Relaxed structures from a DFT study of interstitial H at the coincidence interface of Al3Sc(111) with N-terminated wurtzite AlN(000-1)

They can include metastable forms and reference structures, such as a clean host or a free molecule. Learned potentials proposed many of the starting structures, and made any amorphous part.

A slab (Al133HN52Sc27, net moment 6.4 μB), relaxed in r2SCAN with the first 42 atoms held:
213
Lattice="11.5584 0 0 -5.7792 10.0099 0 0 0 37.7" pbc="T T F"
N 8.093 0.797 13.529
N -0.288 1.554 13.53
Al 9.463 2.091 13.466
N 9.018 3.924 13.533
N 5.02 0.044 13.587
N 2.839 2.342 13.647
N 5.932 3.157 13.574
N 0.586 4.606 13.583
N 3.678 5.422 13.57
N 6.767 6.238 13.65
N -1.651 6.96 13.588
N 1.432 7.695 13.643
N 4.521 8.515 13.576
N -3.883 9.276 13.588
Al 3.24 0.523 14.183
Al 6.345 1.363 14.18
Al 1.031 2.829 14.208
Al 4.173 3.673 14.19
Al 7.252 4.425 14.202
Al -1.172 5.153 14.186
Al 1.919 5.875 14.188
Al 4.947 6.727 14.184
Al -3.413 7.491 14.183
Al -0.34 8.261 14.179
Al 2.761 9.023 14.195
Al 5.872 9.765 14.184
Al -2.12 7.066 16.731
Al -3.563 9.593 16.725
Al -0.656 9.577 16.728
Al 6.552 2.018 16.8
Al 0.74 2.106 16.828
Sc 3.612 2.074 16.824
Al 5.075 4.538 16.765
Al 7.989 4.525 16.83
Al -0.712 4.599 16.801
Al 2.209 4.629 16.763
Sc 6.587 7.032 16.822
Sc 0.801 7.121 16.827
Al 3.72 7.064 16.758
Al 2.271 9.589 16.826
Al 5.16 9.605 16.795
Sc 9.444 2.069 16.915
N 3.24 0.55 6.542
N 4.124 3.631 6.534
N 1.892 5.927 6.54
N 5.008 6.716 6.501
N -3.433 7.481 6.542
N -0.328 8.248 6.52
N 6.351 1.312 6.554
N 0.997 2.846 6.591
N 7.237 4.399 6.554
N -1.214 5.17 6.566
N 2.786 9.017 6.56
N 5.895 9.795 6.617
Al 5.07 0.015 6.836
N 9.461 2.089 6.815
Al 0.518 4.604 6.85
Al -1.601 6.952 6.843
Al 4.616 8.488 6.845
Al 8.087 0.833 6.874
Al -0.296 1.562 6.86
Al 2.733 2.362 6.864
Al 5.918 3.053 6.858
Al 9.06 3.909 6.876
Al 3.72 5.473 6.853
Al 6.728 6.217 6.851
Al 1.393 7.744 6.859
Al -3.929 9.295 6.878
N 4.981 0.037 8.81
Al 9.452 2.083 8.834
N 2.843 2.328 8.799
N 5.895 3.166 8.798
N 0.59 4.684 8.816
N 3.657 5.402 8.8
N 6.806 6.215 8.793
N -1.682 6.985 8.815
N 1.465 7.715 8.797
N 4.523 8.494 8.816
N -3.842 9.263 8.815
N 8.104 0.757 8.889
N 8.976 3.917 8.889
N -0.308 1.581 8.968
Al 6.318 1.326 9.183
Al 1.042 2.874 9.185
Al -1.202 5.192 9.195
Al 5 6.709 9.203
Al -0.334 8.254 9.205
Al 5.893 9.766 9.172
Al 3.244 0.541 9.296
Al 4.125 3.63 9.287
Al 7.218 4.434 9.29
Al 1.899 5.936 9.292
Al -3.424 7.479 9.296
Al 2.779 8.988 9.296
N 6.309 1.343 11.149
N 3.227 0.55 11.218
N 1.07 2.87 11.162
N 4.128 3.632 11.204
N 7.208 4.443 11.202
N -1.182 5.19 11.159
N 1.904 5.94 11.21
N 5.007 6.704 11.169
N -3.436 7.474 11.219
N -0.317 8.253 11.18
N 2.762 8.981 11.21
N 5.908 9.738 11.151
Al 8.073 0.78 11.543
Al -0.274 1.557 11.458
N 9.448 2.096 11.456
Al 5.015 0.04 11.64
Al 9.009 3.948 11.551
Al 0.578 4.636 11.643
Al -1.644 6.965 11.643
Al 4.556 8.501 11.639
Al 2.809 2.349 11.678
Al 5.908 3.131 11.656
Al 3.682 5.429 11.652
Al 6.768 6.224 11.681
Al 1.436 7.714 11.678
Al -3.891 9.273 11.657
Sc 0.805 0.428 19.223
Al 3.675 0.388 19.168
Sc 6.567 0.367 19.219
Al 9.47 0.384 19.202
Al -0.663 2.931 19.207
Al 2.206 2.933 19.171
Al 5.119 2.894 19.151
Al 7.975 2.897 19.205
Sc -2.148 5.419 19.224
Al 0.766 5.408 19.151
Sc 3.669 5.409 19.225
Al 6.543 5.381 19.172
Al -3.547 7.925 19.17
Al -0.683 7.911 19.167
Al 2.254 7.909 19.17
Al 5.121 7.923 19.151
Al 5.113 1.232 21.549
Sc -2.107 8.744 21.549
Al -0.655 1.238 21.568
Al 2.225 1.241 21.556
Al 8.006 1.233 21.563
Al -2.115 3.748 21.57
Al 3.666 3.744 21.557
Sc 6.547 3.733 21.557
Sc 0.782 3.752 21.552
Al -3.56 6.24 21.564
Al -0.671 6.244 21.553
Al 2.233 6.241 21.558
Al 5.116 6.239 21.563
Al -4.994 8.747 21.56
Al 0.784 8.74 21.552
Sc 3.676 8.739 21.553
Al 0.779 2.07 23.919
Sc 3.67 2.072 23.914
Al 6.565 2.08 23.93
Sc 9.454 2.074 23.936
Al -0.666 4.573 23.929
Al 2.228 4.576 23.927
Al 5.113 4.577 23.922
Al 8.002 4.571 23.93
Al -2.111 7.07 23.916
Sc 0.783 7.076 23.912
Al 3.678 7.07 23.916
Sc 6.56 7.071 23.942
Al -3.558 9.576 23.909
Al -0.659 9.582 23.912
Al 2.232 9.583 23.923
Al 5.117 9.579 23.92
Sc 0.781 0.395 26.272
Al 3.666 0.388 26.254
Sc 6.571 0.417 26.252
Al 9.464 0.419 26.317
Al -0.676 2.899 26.325
Al 2.234 2.89 26.292
Al 5.128 2.928 26.278
Al 8.004 2.916 26.328
Sc -2.107 5.403 26.283
Al 0.784 5.423 26.284
Sc 3.68 5.416 26.3
Al 6.569 5.382 26.317
Al -3.54 7.906 26.305
Al -0.668 7.914 26.256
Al 2.246 7.919 26.264
Al 5.116 7.919 26.303
Al 5.01 1.309 28.484
Al 0.797 8.654 28.482
Sc 0.798 3.751 28.621
Al -0.657 6.256 28.631
Al 2.193 1.21 28.677
Al 8.137 1.332 28.689
Al 3.654 3.755 28.665
Al -3.54 6.214 28.676
Al 2.224 6.248 28.653
Al 5.084 6.217 28.701
Al -4.972 8.747 28.664
Sc 3.667 8.748 28.67
Sc -2.045 8.774 28.677
Al -0.66 1.238 28.776
Al -2.083 3.736 28.795
Sc 6.536 3.724 28.783
Al 6.386 0.332 30.51
Sc 3.796 1.988 30.945
Sc 0.762 7.264 30.94
Al -0.491 4.681 31.02
Al -2.151 6.839 30.953
Sc 6.541 6.997 30.99
Al 3.63 7.059 31.033
Al 5.266 9.602 30.975
Al 0.856 2.031 31.057
Al 2.22 4.603 31.146
Al 4.911 4.596 31.068
Al -3.632 9.57 31.072
H 4.994 6.187 32.025

A slab (Al133HN52Sc27, net moment 6.4 μB), relaxed in r2SCAN with the first 42 atoms held:
213
Lattice="11.5584 0 0 -5.7792 10.0099 0 0 0 37.7" pbc="T T F"
N 8.093 0.797 13.529
N -0.288 1.554 13.53
Al 9.463 2.091 13.466
N 9.018 3.924 13.533
N 5.02 0.044 13.587
N 2.839 2.342 13.647
N 5.932 3.157 13.574
N 0.586 4.606 13.583
N 3.678 5.422 13.57
N 6.767 6.238 13.65
N -1.651 6.96 13.588
N 1.432 7.695 13.643
N 4.521 8.515 13.576
N -3.883 9.276 13.588
Al 3.24 0.523 14.183
Al 6.345 1.363 14.18
Al 1.031 2.829 14.208
Al 4.173 3.673 14.19
Al 7.252 4.425 14.202
Al -1.172 5.153 14.186
Al 1.919 5.875 14.188
Al 4.947 6.727 14.184
Al -3.413 7.491 14.183
Al -0.34 8.261 14.179
Al 2.761 9.023 14.195
Al 5.872 9.765 14.184
Al -2.12 7.066 16.731
Al -3.563 9.593 16.725
Al -0.656 9.577 16.728
Al 6.552 2.018 16.8
Al 0.74 2.106 16.828
Sc 3.612 2.074 16.824
Al 5.075 4.538 16.765
Al 7.989 4.525 16.83
Al -0.712 4.599 16.801
Al 2.209 4.629 16.763
Sc 6.587 7.032 16.822
Sc 0.801 7.121 16.827
Al 3.72 7.064 16.758
Al 2.271 9.589 16.826
Al 5.16 9.605 16.795
Sc 9.444 2.069 16.915
N 3.24 0.55 6.542
N 4.124 3.631 6.534
N 1.892 5.927 6.54
N 5.008 6.715 6.501
N -3.433 7.481 6.542
N -0.328 8.248 6.52
N 6.351 1.311 6.554
N 0.998 2.845 6.59
N 7.237 4.399 6.554
N -1.213 5.17 6.566
N 2.786 9.017 6.56
N 5.895 9.795 6.616
Al 5.07 0.015 6.836
N 9.461 2.089 6.814
Al 0.519 4.604 6.85
Al -1.601 6.952 6.843
Al 4.616 8.488 6.845
Al 8.087 0.833 6.874
Al -0.296 1.562 6.86
Al 2.733 2.362 6.864
Al 5.918 3.053 6.858
Al 9.06 3.909 6.875
Al 3.721 5.473 6.853
Al 6.728 6.217 6.851
Al 1.393 7.744 6.859
Al -3.929 9.295 6.878
N 4.981 0.037 8.81
Al 9.452 2.083 8.833
N 2.843 2.328 8.798
N 5.895 3.166 8.798
N 0.59 4.684 8.816
N 3.657 5.402 8.8
N 6.806 6.215 8.793
N -1.682 6.985 8.815
N 1.465 7.715 8.797
N 4.523 8.494 8.816
N -3.842 9.263 8.815
N 8.104 0.756 8.889
N 8.976 3.917 8.889
N -0.308 1.581 8.966
Al 6.319 1.326 9.183
Al 1.042 2.874 9.185
Al -1.202 5.192 9.195
Al 5 6.709 9.203
Al -0.334 8.254 9.205
Al 5.893 9.766 9.172
Al 3.244 0.541 9.296
Al 4.125 3.629 9.287
Al 7.218 4.434 9.29
Al 1.899 5.936 9.291
Al -3.424 7.479 9.295
Al 2.779 8.988 9.296
N 6.309 1.343 11.149
N 3.227 0.55 11.218
N 1.07 2.87 11.162
N 4.128 3.632 11.204
N 7.208 4.442 11.202
N -1.182 5.19 11.159
N 1.904 5.939 11.21
N 5.007 6.704 11.169
N -3.436 7.474 11.219
N -0.317 8.253 11.18
N 2.762 8.981 11.21
N 5.908 9.738 11.151
Al 8.073 0.78 11.543
Al -0.273 1.557 11.459
N 9.448 2.096 11.456
Al 5.014 0.04 11.64
Al 9.009 3.947 11.551
Al 0.578 4.636 11.643
Al -1.644 6.965 11.643
Al 4.556 8.501 11.639
Al 2.809 2.349 11.678
Al 5.908 3.13 11.656
Al 3.682 5.429 11.652
Al 6.768 6.224 11.681
Al 1.436 7.714 11.678
Al -3.891 9.273 11.657
Sc 0.805 0.429 19.223
Al 3.675 0.388 19.168
Sc 6.567 0.367 19.219
Al 9.47 0.384 19.203
Al -0.662 2.932 19.206
Al 2.207 2.934 19.171
Al 5.119 2.895 19.151
Al 7.976 2.896 19.205
Sc -2.148 5.418 19.225
Al 0.766 5.409 19.151
Sc 3.67 5.41 19.225
Al 6.543 5.381 19.172
Al -3.548 7.925 19.17
Al -0.683 7.911 19.167
Al 2.255 7.909 19.171
Al 5.121 7.923 19.151
Al -0.654 1.238 21.568
Al 2.225 1.242 21.558
Al 5.114 1.232 21.55
Al 8.005 1.232 21.564
Al -2.115 3.747 21.57
Al 3.666 3.744 21.557
Sc 6.547 3.733 21.556
Sc 0.782 3.753 21.552
Al -3.56 6.24 21.563
Al -0.671 6.244 21.554
Al 2.233 6.241 21.558
Al 5.117 6.239 21.563
Al -4.993 8.748 21.559
Sc -2.107 8.744 21.55
Al 0.784 8.74 21.553
Sc 3.677 8.738 21.552
Al 0.779 2.073 23.922
Sc 3.67 2.077 23.918
Al 6.564 2.08 23.93
Sc 9.452 2.071 23.936
Al -0.665 4.57 23.932
Al 2.228 4.577 23.923
Al 5.114 4.578 23.92
Al 8.004 4.569 23.929
Al -2.11 7.07 23.919
Sc 0.783 7.076 23.913
Al 3.679 7.071 23.918
Sc 6.564 7.074 23.94
Al -3.557 9.578 23.91
Al -0.66 9.583 23.913
Al 2.228 9.583 23.92
Al 5.12 9.58 23.917
Sc 0.779 0.395 26.272
Al 3.665 0.386 26.259
Sc 6.566 0.417 26.251
Al 9.459 0.413 26.315
Al -0.678 2.894 26.322
Al 2.227 2.894 26.291
Al 5.129 2.927 26.281
Al 8.005 2.911 26.327
Sc -2.105 5.4 26.288
Al 0.784 5.415 26.279
Sc 3.676 5.41 26.298
Al 6.571 5.381 26.309
Al -3.54 7.906 26.306
Al -0.669 7.913 26.261
Al 2.241 7.917 26.267
Al 5.125 7.912 26.304
Al 4.994 1.311 28.491
Al 0.79 8.665 28.488
Sc 0.802 3.748 28.617
Al -0.646 6.248 28.642
Al 2.234 6.265 28.645
Al 2.188 1.217 28.68
Al 8.121 1.319 28.698
Al 3.667 3.806 28.702
Al -3.534 6.202 28.679
Al 5.135 6.242 28.659
Sc 3.664 8.742 28.662
Al -4.973 8.755 28.661
Sc -2.055 8.763 28.686
Al -0.668 1.235 28.776
Al -2.082 3.728 28.796
Sc 6.541 3.713 28.769
Al 6.337 0.326 30.527
Sc 0.782 7.26 30.942
Al 0.796 2.033 31.049
Sc 3.77 2.05 30.952
Al -2.135 6.826 30.959
Al 3.697 7.007 31.013
Sc 6.583 7.016 30.997
Al 5.254 9.575 30.971
Al -0.509 4.658 31.051
Al 2.174 4.663 31.096
Al 4.975 4.664 31.069
Al -3.644 9.6 31.076
H 3.57 3.804 31.997

A slab (Al133HN52Sc27, net moment 5.4 μB), relaxed in r2SCAN with the first 42 atoms held:
213
Lattice="11.5584 0 0 -5.7792 10.0099 0 0 0 37.7" pbc="T T F"
N 8.093 0.797 13.529
N -0.288 1.554 13.53
Al 9.463 2.091 13.466
N 9.018 3.924 13.533
N 5.02 0.044 13.587
N 2.839 2.342 13.647
N 5.932 3.157 13.574
N 0.586 4.606 13.583
N 3.678 5.422 13.57
N 6.767 6.238 13.65
N -1.651 6.96 13.588
N 1.432 7.695 13.643
N 4.521 8.515 13.576
N -3.883 9.276 13.588
Al 3.24 0.523 14.183
Al 6.345 1.363 14.18
Al 1.031 2.829 14.208
Al 4.173 3.673 14.19
Al 7.252 4.425 14.202
Al -1.172 5.153 14.186
Al 1.919 5.875 14.188
Al 4.947 6.727 14.184
Al -3.413 7.491 14.183
Al -0.34 8.261 14.179
Al 2.761 9.023 14.195
Al 5.872 9.765 14.184
Al -2.12 7.066 16.731
Al -3.563 9.593 16.725
Al -0.656 9.577 16.728
Al 6.552 2.018 16.8
Al 0.74 2.106 16.828
Sc 3.612 2.074 16.824
Al 5.075 4.538 16.765
Al 7.989 4.525 16.83
Al -0.712 4.599 16.801
Al 2.209 4.629 16.763
Sc 6.587 7.032 16.822
Sc 0.801 7.121 16.827
Al 3.72 7.064 16.758
Al 2.271 9.589 16.826
Al 5.16 9.605 16.795
Sc 9.444 2.069 16.915
H -1.226 5.154 5.314
N -1.214 5.168 6.338
N 3.24 0.544 6.539
N 4.13 3.631 6.538
N 1.893 5.933 6.533
N 5.01 6.716 6.518
N -3.438 7.473 6.537
N -0.326 8.248 6.496
N 6.353 1.317 6.572
N 1.002 2.847 6.557
N 7.241 4.402 6.556
N 2.79 9.022 6.56
N 5.896 9.798 6.608
Al 5.072 0.013 6.835
N 9.467 2.097 6.809
Al 5.964 3.1 6.846
Al 6.742 6.155 6.834
Al 4.62 8.491 6.848
Al 8.094 0.838 6.878
Al -0.291 1.565 6.854
Al 2.737 2.359 6.858
Al 8.97 3.896 6.878
Al 0.566 4.591 6.857
Al 3.719 5.472 6.858
Al -1.611 7.003 6.852
Al 1.393 7.752 6.851
Al -3.932 9.289 6.874
N 4.979 0.029 8.809
Al 9.469 2.094 8.83
N 2.832 2.333 8.794
N 5.878 3.144 8.814
N 0.55 4.697 8.782
N 3.65 5.4 8.802
N 6.797 6.245 8.804
N -1.672 6.94 8.782
N 1.466 7.718 8.791
N 4.522 8.499 8.816
N -3.834 9.26 8.811
N 8.109 0.769 8.891
N 9.034 3.941 8.867
N -0.298 1.579 8.957
Al 6.312 1.327 9.184
Al 1.037 2.876 9.187
Al 7.226 4.436 9.189
Al 5.002 6.713 9.205
Al -0.334 8.246 9.195
Al 5.899 9.765 9.171
Al 3.243 0.545 9.292
Al 4.127 3.623 9.29
Al -1.199 5.189 9.312
Al 1.892 5.939 9.281
Al -3.425 7.473 9.29
Al 2.779 8.994 9.293
N 5.91 9.738 11.149
N 3.226 0.553 11.215
N 6.31 1.336 11.153
N 1.067 2.878 11.157
N 4.123 3.633 11.207
N 7.215 4.44 11.161
N -1.179 5.193 11.206
N 1.897 5.936 11.201
N 5.002 6.705 11.172
N -3.425 7.476 11.214
N -0.322 8.248 11.171
N 2.761 8.981 11.207
Al 8.073 0.78 11.543
Al -0.274 1.557 11.463
N 9.449 2.097 11.454
Al 5.014 0.041 11.637
Al 5.914 3.135 11.635
Al 8.995 3.944 11.559
Al 3.68 5.428 11.65
Al 4.556 8.5 11.639
Al 2.809 2.351 11.678
Al 0.586 4.634 11.668
Al 6.771 6.215 11.656
Al -1.646 6.975 11.667
Al 1.434 7.714 11.675
Al -3.889 9.272 11.655
Sc 0.805 0.429 19.223
Al 3.676 0.388 19.168
Sc 6.567 0.367 19.219
Al 9.471 0.384 19.203
Al -0.662 2.932 19.206
Al 2.207 2.934 19.171
Al 5.119 2.895 19.151
Al 7.976 2.897 19.205
Sc -2.148 5.419 19.224
Al 0.766 5.409 19.151
Sc 3.67 5.41 19.225
Al 6.543 5.381 19.172
Al -3.547 7.926 19.17
Al -0.683 7.912 19.167
Al 2.255 7.909 19.17
Al 5.121 7.923 19.151
Al 5.113 1.232 21.55
Sc -2.107 8.744 21.549
Al -0.654 1.238 21.568
Al 2.225 1.242 21.558
Al 8.005 1.233 21.564
Al -2.115 3.748 21.57
Al 3.666 3.745 21.557
Sc 6.547 3.733 21.557
Sc 0.782 3.752 21.55
Al -3.56 6.241 21.564
Al -0.671 6.244 21.554
Al 2.234 6.241 21.557
Al 5.117 6.24 21.564
Al -4.993 8.748 21.56
Al 0.784 8.74 21.552
Sc 3.677 8.739 21.552
Al 0.779 2.071 23.921
Sc 3.671 2.074 23.915
Al 6.564 2.082 23.931
Sc 9.452 2.074 23.934
Al -0.664 4.571 23.932
Al 2.229 4.577 23.922
Al 5.114 4.578 23.923
Al 8.003 4.572 23.93
Al -2.111 7.071 23.918
Sc 0.784 7.077 23.912
Al 3.679 7.07 23.916
Sc 6.563 7.073 23.943
Al -3.558 9.578 23.91
Al -0.66 9.583 23.912
Al 2.231 9.583 23.923
Al 5.12 9.581 23.919
Sc 0.781 0.395 26.278
Al 3.665 0.387 26.253
Sc 6.569 0.419 26.253
Al 9.463 0.417 26.311
Al -0.681 2.895 26.32
Al 2.233 2.894 26.29
Al 5.125 2.93 26.283
Al 8.002 2.917 26.327
Sc -2.106 5.403 26.289
Al 0.786 5.42 26.279
Sc 3.675 5.414 26.298
Al 6.568 5.382 26.317
Al -3.542 7.906 26.306
Al -0.671 7.916 26.256
Al 2.243 7.916 26.265
Al 5.12 7.912 26.305
Al 4.998 1.309 28.486
Al 0.79 8.657 28.48
Sc 0.793 3.745 28.603
Al -0.645 6.259 28.639
Al 2.195 1.215 28.686
Al 8.142 1.333 28.684
Al 3.661 3.787 28.709
Al -3.537 6.204 28.682
Al 2.246 6.241 28.685
Al 5.109 6.224 28.693
Al -4.975 8.746 28.669
Sc 3.659 8.747 28.655
Sc -2.056 8.771 28.678
Al -0.66 1.233 28.787
Al -2.082 3.737 28.802
Sc 6.536 3.711 28.788
Al 6.392 0.343 30.503
Sc 3.808 1.999 30.959
Al -0.471 4.687 31.022
Al -2.127 6.841 30.954
Al 3.699 7.024 31.03
Sc 6.578 6.992 31.009
Sc 0.783 7.281 30.951
Al 5.256 9.57 30.978
Al 0.851 2.03 31.053
Al 4.908 4.647 31.14
Al -3.648 9.578 31.082
Al 2.223 4.588 31.157

A slab (Al133HN52Sc27, net moment 6.4 μB), relaxed in r2SCAN with the first 42 atoms held:
213
Lattice="11.5584 0 0 -5.7792 10.0099 0 0 0 37.7" pbc="T T F"
N 8.093 0.797 13.529
N -0.288 1.554 13.53
Al 9.463 2.091 13.466
N 9.018 3.924 13.533
N 5.02 0.044 13.587
N 2.839 2.342 13.647
N 5.932 3.157 13.574
N 0.586 4.606 13.583
N 3.678 5.422 13.57
N 6.767 6.238 13.65
N -1.651 6.96 13.588
N 1.432 7.695 13.643
N 4.521 8.515 13.576
N -3.883 9.276 13.588
Al 3.24 0.523 14.183
Al 6.345 1.363 14.18
Al 1.031 2.829 14.208
Al 4.173 3.673 14.19
Al 7.252 4.425 14.202
Al -1.172 5.153 14.186
Al 1.919 5.875 14.188
Al 4.947 6.727 14.184
Al -3.413 7.491 14.183
Al -0.34 8.261 14.179
Al 2.761 9.023 14.195
Al 5.872 9.765 14.184
Al -2.12 7.066 16.731
Al -3.563 9.593 16.725
Al -0.656 9.577 16.728
Al 6.552 2.018 16.8
Al 0.74 2.106 16.828
Sc 3.612 2.074 16.824
Al 5.075 4.538 16.765
Al 7.989 4.525 16.83
Al -0.712 4.599 16.801
Al 2.209 4.629 16.763
Sc 6.587 7.032 16.822
Sc 0.801 7.121 16.827
Al 3.72 7.064 16.758
Al 2.271 9.589 16.826
Al 5.16 9.605 16.795
Sc 9.444 2.069 16.915
N 3.24 0.551 6.543
N 4.124 3.631 6.535
N 1.892 5.927 6.541
N 5.008 6.716 6.501
N -3.433 7.481 6.543
N -0.328 8.248 6.52
N 6.351 1.312 6.553
N 0.997 2.846 6.589
N 7.237 4.399 6.553
N -1.214 5.17 6.565
N 2.786 9.017 6.56
N 5.895 9.795 6.615
Al 5.07 0.016 6.836
N 9.461 2.09 6.814
Al 0.518 4.604 6.849
Al -1.601 6.952 6.843
Al 4.616 8.488 6.845
Al 8.087 0.833 6.873
Al -0.296 1.562 6.859
Al 2.732 2.362 6.863
Al 5.918 3.053 6.857
Al 9.06 3.909 6.875
Al 3.72 5.474 6.853
Al 6.728 6.217 6.851
Al 1.393 7.744 6.859
Al -3.929 9.295 6.878
N 4.981 0.037 8.81
Al 9.452 2.083 8.833
N 2.842 2.329 8.798
N 5.895 3.166 8.797
N 0.59 4.684 8.816
N 3.656 5.402 8.8
N 6.806 6.215 8.793
N -1.682 6.985 8.814
N 1.465 7.715 8.797
N 4.523 8.494 8.816
N -3.843 9.263 8.815
N 8.104 0.757 8.889
N 8.976 3.917 8.888
N -0.308 1.581 8.966
Al 6.319 1.326 9.183
Al 1.041 2.874 9.185
Al -1.202 5.192 9.195
Al 5 6.709 9.203
Al -0.334 8.254 9.206
Al 5.893 9.767 9.172
Al 3.244 0.541 9.295
Al 4.125 3.63 9.287
Al 7.218 4.434 9.29
Al 1.899 5.936 9.291
Al -3.425 7.479 9.294
Al 2.779 8.988 9.295
N 6.309 1.343 11.149
N 3.227 0.55 11.217
N 1.07 2.87 11.162
N 4.128 3.632 11.203
N 7.208 4.443 11.203
N -1.182 5.19 11.159
N 1.904 5.939 11.209
N 5.007 6.704 11.169
N -3.436 7.475 11.218
N -0.318 8.253 11.18
N 2.762 8.981 11.209
N 5.908 9.738 11.151
Al 8.073 0.78 11.543
Al -0.274 1.557 11.46
N 9.448 2.096 11.456
Al 5.014 0.041 11.64
Al 9.009 3.947 11.551
Al 0.577 4.636 11.643
Al -1.644 6.965 11.643
Al 4.556 8.501 11.639
Al 2.809 2.349 11.678
Al 5.908 3.131 11.657
Al 3.681 5.429 11.652
Al 6.768 6.224 11.681
Al 1.435 7.714 11.678
Al -3.891 9.273 11.656
Sc 0.805 0.429 19.223
Al 3.675 0.388 19.167
Sc 6.567 0.367 19.22
Al 9.47 0.383 19.203
Al -0.662 2.933 19.204
Al 2.208 2.934 19.17
Al 5.118 2.894 19.151
Al 7.976 2.897 19.204
Sc -2.148 5.42 19.224
Al 0.765 5.408 19.151
Sc 3.669 5.41 19.224
Al 6.543 5.382 19.172
Al -3.547 7.926 19.171
Al -0.683 7.911 19.17
Al 2.255 7.909 19.172
Al 5.121 7.924 19.152
Al 5.114 1.232 21.549
Sc 0.783 3.751 21.55
Al -0.655 1.238 21.57
Al 2.226 1.243 21.556
Al 8.005 1.23 21.565
Al -2.115 3.749 21.569
Al 3.666 3.748 21.555
Sc 6.548 3.733 21.552
Al -3.561 6.244 21.562
Al -0.673 6.244 21.556
Al 2.23 6.244 21.556
Al 5.116 6.242 21.563
Al -4.995 8.749 21.561
Sc -2.109 8.749 21.553
Al 0.783 8.737 21.553
Sc 3.676 8.739 21.557
Al 0.78 2.075 23.93
Sc 3.673 2.074 23.905
Al 6.564 2.07 23.925
Sc 9.451 2.071 23.933
Al -0.668 4.573 23.92
Al 2.231 4.579 23.917
Al 5.114 4.583 23.915
Al 8.006 4.575 23.917
Al -2.113 7.076 23.912
Sc 0.782 7.076 23.92
Al 3.676 7.077 23.92
Sc 6.561 7.081 23.945
Al -3.559 9.58 23.922
Al -0.66 9.578 23.92
Al 2.236 9.575 23.936
Al 5.116 9.579 23.93
Sc 0.777 0.401 26.29
Al 3.666 0.387 26.26
Sc 6.574 0.403 26.263
Al 9.458 0.394 26.329
Al -0.681 2.894 26.316
Al 2.245 2.901 26.275
Al 5.122 2.916 26.262
Al 8.021 2.904 26.309
Sc -2.112 5.405 26.27
Al 0.778 5.421 26.285
Sc 3.678 5.413 26.288
Al 6.566 5.407 26.304
Al -3.549 7.916 26.323
Al -0.689 7.914 26.275
Al 2.25 7.909 26.288
Al 5.095 7.925 26.321
Al 5.014 1.284 28.479
Al 0.775 8.608 28.497
Al 2.226 1.266 28.607
Sc 0.804 3.752 28.587
Al 8.17 1.305 28.684
Sc 6.557 3.703 28.652
Al 3.687 3.764 28.668
Al -3.539 6.234 28.662
Al -0.702 6.224 28.688
Al 2.268 6.21 28.702
Al 5.101 6.231 28.698
Al -5.03 8.764 28.676
Al -0.64 1.255 28.817
Al -2.101 3.744 28.773
Sc 3.635 8.732 28.788
Sc -2.095 8.781 28.768
Al 6.421 0.317 30.496
Sc 3.788 1.961 30.926
Al 0.916 2.227 31.035
Al -0.648 4.625 31.045
Al 5.084 4.592 31.035
Al 8.067 4.672 30.966
Sc 6.531 7.128 31.02
Sc 0.807 7.226 30.961
Al -3.898 9.713 30.993
Al 2.251 4.564 31.133
Al -2.111 6.925 31.068
Al 3.652 6.853 31.127
H -4.706 8.769 32.125
